1. TlGaTe2, sheet, +1.5% uniaxial strain in its plane, at right angles to a shortest lattice vector, other dimensions held: DFT-PBEsol (remark: doubtful) CBM depth below vacuum 4.2 eV